Formula  Space group  System  Theory  Remark  Result
RuIr  P-6m2  (11-20) surface, 5.4 Å film  HSE06  -  density of states within about 0.2 eV of the Fermi energy 0.835 states/eV per atom
HfIrSn (110) surface  F-43m  4.5 Å thick layer  PBEsol  -  workfunction 4.31 eV
Nb3W2Mo4  P-3m1  (10-10) surface, 11.7 Å film  PBEsol  -  workfunction 4.01 eV
SrNiZnGe2  F222  -  GAM  -  volume per atom 19.6 A^3/atom
Ti2Ta2C3  P-1  Sc substituting for Ta, 1 in 8  PBEsol  -  substitution energy E_sub 0.16 eV
BaIr2BP  I4mm  Al replacing B, substituted fraction x = 1/5  r2SCAN+SOC  -  substitution energy E_sub -0.29 eV
Mo8Ru (110) surface  I4/mmm  13.2 Å thick layer  HSE06  doubtful: it includes the strain energy of another functional's geometry  γ_surf 3.33 J/m²
W3MoN4  Pmn2_1  neutral N-site vacancy (next to 1 Mo and 5 W), supercell of 32 atoms  r2SCAN  -  density of states within about 0.4 eV of the Fermi energy 0.446 states/eV per atom
Rh3Co7  P-6m2  Ni replacing Rh (site 1 of 2), 16.7% Ni doping  r2SCAN  -  density of states within about 0.4 eV of the Fermi energy 0.785 states/eV per atom; electron spin polarization in an energy window around E_F -57.87 %; total magnetization of the cell 30.21 μ_B; maximum site-projected spin moment 2.078 μ_B
HfZrCN  I-4m2  -  LDA  -  density of states within about 0.4 eV of the Fermi energy 0.245 states/eV per atom
CsNaPH  P3m1  Ge replacing P, 11.1% Ge doping  TM  -  total magnetization of the cell 1 μ_B; maximum site-projected spin moment 0.278 μ_B
TaTiCoRu5  Pm  -  HSE06  -  calculated VBM–CBM gap 0.00 eV
In3GaAsSb3  R3m  (11-20) surface, 11.2 Å film  HSE06  doubtful: it includes the strain energy of another functional's geometry  γ_surf 0.43 J/m²
SrCaI4  P2/m  Te substituting for I (next to 1 Ca and 2 Sr), 1 in 16  HSE06+D3(BJ)  -  calculated largest energy gap near the Fermi level 2.645 eV; calculated energy gap between occupied and unoccupied states 1.278 eV; total magnetization of the cell 1 μ_B; maximum site-projected spin moment 0.610 μ_B
CsSc2F7  Cmmm  Ti substituting for Sc, 1 in 8  r2SCAN  -  total magnetization of the cell 1 μ_B; maximum site-projected spin moment 0.787 μ_B
Sr2TiO3F2  P4/nmm  -  PBEsol  -  volume per atom 13.8 A^3/atom